{"formula": "Hg2Zn3S2Te3", "sg": "Imm2", "case": "(010) surface plane, 4.2 Å film", "xc": "PBEsol", "IP [eV]": 4.7}
{"formula": "HfAs", "sg": "Cmcm", "case": "(110) surface plane, 10.0 Å film", "xc": "r2SCAN+SOC", "work function φ [eV]": 4.4}